Formula  Space group  Functional  Remark  Formation energy [eV per atom]  experimental value
In$_5$Ga$_3$NAs$_7$  R3  DFT-r2SCAN  -  -0.15  -
Mg2SiO4  P-3m1  DFT-r2SCAN  -  -3.01  Mg2SiO4 (Pnma): formation enthalpy = -2174 kJ/mol (298 K)
Sc$_6$Al$_2$O  Fm-3m  DFT (LDA)  doubtful: it includes the strain energy of another functional's geometry  -1.03  -
SrPd$_5$Bi$_2$  Immm  DFT-PBEsol  -  -0.36  -